Crystal & Space group & System & Theory & Remark & Result \\
\hline
SiH3CH3 adsorbed on Si-terminated TaSi2(10-12) precovered with 7.9 CH3 per nm² & - & 1.53 nm² cell & RPBE//rev-vdW-DF2 & the same calculation in rev-vdW-DF2 missed its lab check on clean surfaces; the surface itself rearranges; the layer rearranges into a lower form than its reference; an adsorbed state may be short-lived & adsorption energy (negative if bound) 0.91 eV \\
polar orthorhombic (Pca21) ZrO2 with Ge on 3.12% of the cation sites and Ce on 3.12% of the cation sites & - & stress-free, one quasi-random Zr30GeCeO64 cell & DFT (LDA) & not checked against measurements & lattice constant a 5.225 Å; lattice constant b 5.021 Å; lattice constant c 5.040 Å \\
polar orthorhombic (Pca21) ZrO2 with Al on 6.25% of the cation sites and compensating vacancies on 1.56% of the O sites, with the dopants filling adjacent cation planes in turn, normal to the polar phase's c axis & - & stress-free, Zr30Al2O63 cell & DFT-PBEsol & not checked against measurements & theoretical band gap (counting any defect levels) 3.84 eV \\
AlSb & F-43m & recoiling Sb atom, bonded to 4 Al, 144-atom cell at 0 K, kicked about 3° off [-1-1-1], 3° from pointing at a bonded neighbour, on a line that passes 0.1 Å from the Al atom 2.7 Å ahead & r2SCAN molecular dynamics & - & greatest kinetic energy of any other atom (after a recoil of 14.3 eV) 6.5 eV; greatest kinetic energy of any other atom (after a recoil of 17.2 eV) 8.0 eV; greatest kinetic energy of any other atom (after a recoil of 20.6 eV) 9.9 eV; greatest kinetic energy of any other atom (after a recoil of 22.6 eV) 11.1 eV; greatest kinetic energy of any other atom (after a recoil of 24.8 eV) 12.5 eV \\
reaction CH$_{3}$CH(CH$_{3}$)OH* → CH$_{3}$CH(CH$_{2}$)OH* + H* on Ru(0001) precovered with 1.3 COD per nm² & - & 1.59 nm² cell, cod: 1,5-cyclooctadiene & r2SCAN+rVV10//rev-vdW-DF2 & the same calculation in rev-vdW-DF2 missed its lab check on clean surfaces' barriers; the clean surface's cell may differ in width & energy of the transition state less that on the clean surface, both relative to the gas 0.33 eV \\
adsorbed CH$_{2}$ on Rh(111) with preadsorbed PF$_{3}$ at 3.0 per nm² & - & 1.01 nm² cell & optB88-vdW//rev-vdW-DF2 & the same calculation in rev-vdW-DF2 missed its lab check on clean surfaces & formation energy (against CH4(g) and H2(g)) 0.77 eV; change in adsorption energy from the clean surface (positive if weaker) 0.02 eV \\
a free-standing (111) film of 5 cation layers cut from polar orthorhombic (Pca21) ZrO2 & - & polar axis c, with 4 × (O added as a peroxide) on each face per 46 Å² cell & r2SCAN+rVV10 & not checked against measurements & change from the bulk in the spacing between cation layers 1 and 2 (counted from the polarization's positive face) 2.0 %; change from the bulk in the spacing between cation layers 2 and 3 (counted from the polarization's positive face) 0.4 % \\
one Sb atom adsorbed on clean p(2×2)-reconstructed Si(100) with asymmetric dimers & - & unreacted with the surface & r2SCAN+rVV10 & this method missed its lab check; the intact adatom is only metastable & binding energy against the free atom (positive if bound) 3.00 eV \\
Al3Sc & Pm-3m & L12 structure, in compression along [111], other stresses relaxed & DFT-PBEsol & - & true compressive stress (at 0.8% compressive strain) 1.56 GPa; true compressive stress (at 2% compressive strain) 3.99 GPa; true compressive stress (at 4% compressive strain) 8.23 GPa; true compressive stress (at 6% compressive strain) 12.8 GPa; true compressive stress (at 8% compressive strain) 17.8 GPa; true compressive stress (at 10% compressive strain) 23.4 GPa \\
HF- and H$_{3}$O⁺-induced rupture of the Si-O linkage in the Si(C$_{6}$H$_{5}$)(OH)$_{2}$-OSiH$_{3}$ cluster (a model of a low-k film or a silane monolayer) in aqueous solution & - & 3 further explicit waters, etchant at 1 mol/L, its parts already together, associative path & LC-ωPBE-D3(BJ)/SMD//B3LYP-D4 & this method missed its lab check & Gibbs energy of the reactant complex relative to the separated reactants (25 °C) 16.7 kJ/mol; Gibbs energy of the first transition state relative to the separated reactants (Si-F forms and 2 H transfers, 25 °C) 54.6 kJ/mol; Gibbs energy of the first intermediate relative to the separated reactants (adduct, 25 °C) 26.6 kJ/mol; Gibbs energy of the second transition state relative to the separated reactants (H transfer, 25 °C) 40.8 kJ/mol; Gibbs energy of the second intermediate relative to the separated reactants (adduct, 25 °C) 37.9 kJ/mol; Gibbs energy of the third transition state relative to the separated reactants (H transfer, 25 °C) 41.6 kJ/mol \\
H-occupied O vacancy in amorphous In-Sn oxide with In:Sn = 9:1 & - & mean over sites, Fermi level at the conduction band minimum, against ½O2 and ½H2 & DFT-r2SCAN & a learned potential made the glass; not checked against measurements; some of its traps are shallow in r2SCAN, and may ionise in a larger cell; at some sites another trap is over 1 eV lower & formation energy (charge -1) 5.92 eV \\
reaction MoH2(cyclo[CCHCHCHCH])(Cp)* → MoH2(Cp)* + cyclo[CCHCHCHCH]* on Si-terminated Mo5Si3(110) & - & - & RPBE//rev-vdW-DF2 & - & activation barrier from the adsorbed reactant 0.08 eV \\
bare β-Si3N4(0001) & - & surface Si atom (bonded to 3 N and H; 0.3 Å below the adsorbate-free surface's top heavy atom) beside intact adsorbed GeH4, coverage 0.67 per nm² & HSE06 ΔSCF on r2SCAN+rVV10 geometries & its lab check passed, but had no case like this; the surface is metastable, as it has a lower form; at best metastable, as a reacted form is lower & core-level Si 2p3/2 binding energy (from the vacuum level of the adsorbate-free surface, calibrated to one measured line) 106.96 eV; core-level Si 2p3/2 binding-energy shift (relative to the substrate's own line) 0.15 eV \\
bixbyite In$_{2}$O$_{3}$ & - & $\mathrm{Rh_{In}}$ defect, on the In site with 6 O neighbours at a mean 2.18 Å, net spin 1 μB at charge +1 and 0 μB at charge 0 & HISS + one-dimensional multiphonon theory with HSE06 coupling & other routes probably dominate; such values missed their lab check badly, and real capture can be far faster & direct multiphonon capture cross-section at 300 K (electron capture at charge +1) 4.2e-19 cm² \\
monoclinic HfO$_{2}$ & - & $\mathrm{Zr_{Hf}}$–$\mathrm{Lu_{Hf}}$ center, charge -1 & DFT-r2SCAN & such values missed their lab check & initial-state O 1s binding-energy shift from the perfect crystal (one atom 3.0 Å from the defect's centre, the higher in value of 2 sorts there) -0.21 eV; initial-state O 1s binding-energy shift from the perfect crystal (one atom 3.3 Å from the defect's centre) -0.41 eV; initial-state O 1s binding-energy shift from the perfect crystal (one atom 3.8 Å from the defect's centre, the lower in value of 2 sorts there) -0.38 eV; initial-state O 1s binding-energy shift from the perfect crystal (one atom 3.8 Å from the defect's centre, the higher in value of 2 sorts there) -0.17 eV; initial-state O 1s binding-energy shift from the perfect crystal (mean over 2 atoms 4.1 Å from the defect's centre, the lower in value of 2 sorts there) -0.29 eV; initial-state O 1s binding-energy shift from the perfect crystal (one atom 4.1 Å from the defect's centre, the higher in value of 2 sorts there) -0.17 eV \\
wurtzite ZnO & - & $\mathrm{Fe_{i}}$ defect, charge +3, 5 unpaired electrons, no free-carrier scattering, 1e20 defects/cm³, averaged over directions & HSE06 (partly with r2SCAN force constants) + T-matrix and Boltzmann transport & the same calculation in r2SCAN missed its lab check on dopants that give free carriers; the defect's scattering is probably a little low; leaves out scattering by the defect's spin or reorientation & reduction of the lattice thermal conductivity at 300 K 59 %; added thermal resistivity at 300 K 27 m K/kW \\
wurtzite AlN & P6$_{3}$mc, hexagonal & $\mathrm{H_{i}}$–$\mathrm{Ge_{Al}}$ center, charge -1, spin 1/2, about Cs symmetry, nucleus: Ge with 1 H at 1.66 Å and 3 N at 2.01 to 2.10 Å, part of the defect and with the most spin & DD-PBE0 on HSE06 geometries & this charge is never the stable one; the isotropic part lacks core polarization & isotropic ⁷³Ge hyperfine coupling a -972 MHz; axial ⁷³Ge hyperfine coupling b (A∥ = a + 2b) -4.82 MHz \\
clean NiAl(110) & - & surface Ni atom (bonded to 6 Al and 4 Ni, and to Nb of the adsorbate; 0.2 Å below the adsorbate-free surface's top heavy atom) beside intact adsorbed NbCl5, coverage 1.08 per nm² & r2SCAN ΔSCF on r2SCAN+rVV10 geometries & its lab check passed, but had no case like this & core-level Ni 2p3/2 binding energy (from the Fermi level, calibrated to one measured line) 853.26 eV; core-level Ni 2p3/2 binding-energy shift (relative to the substrate's own line) 0.39 eV; initial-state part of the Ni 2p3/2 shift (relative to the substrate's own line) 0.46 eV; final-state (screening) part of the Ni 2p3/2 shift (relative to the substrate's own line) -0.07 eV \\
Ga$_{2}$O$_{3}$ & R$\bar{3}$c, rhombohedral & corundum-type structure, in tension along [2-1-10], other stresses relaxed & RPBE & - & true tensile stress (at 1% tensile strain) 2.41 GPa; true tensile stress (at 2.5% tensile strain) 5.86 GPa; true tensile stress (at 5% tensile strain) 11.0 GPa; true tensile stress (at 7.5% tensile strain) 15.1 GPa; true tensile stress (at 8.8% tensile strain) 16.6 GPa; true tensile stress (at 10% tensile strain) 17.5 GPa \\
Ca/Nb co-substituted Pca2₁ HfO$_{2}$ (Ca on 6.25% of cation sites, Nb on 12.5% of cation sites) & - & stress-free, one quasi-random Hf26Nb4Ca2O64 cell & DFT-r2SCAN & linear only in small fields & mean static permittivity (at fixed strain) 26.4; static permittivity along the long axis a (at fixed strain) 21.3; static permittivity along b (at fixed strain) 31.6; static permittivity along the polar axis c (at fixed strain) 26.2 \\
otherwise H-covered diamond(110) & - & reaction CH3* → CH2* + H* (decomposition of an adsorbed fragment; the group's H moves to a surface C atom that is bonded to its site) at two bonded surface atoms (C-CH3 and bare C), 1.07 nm² cell & r2SCAN+rVV10 & - & H-C distance at the transition state (a bond that the reaction forms) 1.41 Å; C-H distance at the transition state (a bond that the reaction breaks) 1.46 Å; lower bound on the transition state's imaginary frequency 2125 cm-1 \\
atom of ruthenium in place of silicon at the coincidence boundary between Si-terminated (111) CoSi$_{2}$ and N-terminated (0001) TaN of the WC structure type & - & one solute atom per 0.86 nm², matched at 7:12 surface cells, rotated by 10.9°, TaN strained by -2.2% and -2.2% & RPBE & the same calculation in r2SCAN missed its lab check; an idealized interface, with no sites tried inside the TaN; a lower structure may exist; the clean interface may be only metastable; the conductor would break within itself first; the fracture surfaces are metastable & Rice-Wang change in the work of separation per solute atom (negative if embrittling) (solute on the CoSi2 fracture surface) -0.10 eV \\
interstitial H near the interface of amorphous HfO2 on amorphous Al2O3 & - & 1.1 Å into the amorphous Al2O3 from interface 1, bonded to 1 O at charge +1, bonded to 1 Al + 1 Hf at charge -1 & TASK & one site in one model; shallow levels aren't counted; its depth differs with its charge & stable charge with the Fermi level at the VBM of amorphous HfO2 1 e; stable charge with the Fermi level at the CBM of amorphous HfO2 -1 e \\
the aqueous reaction H2O + Si(OH)3(OSi(OSiH3)3) → Si(OH)4 + Si(OH)(OSiH3)3 & - & undissociated molecules at 1 mol/L in pure water, no explicit solvent & PBE0-D3(BJ)/SMD//B3LYP-D4 & checked against only a few measurements & Gibbs energy of reaction at 25 °C 4.4 kJ/mol \\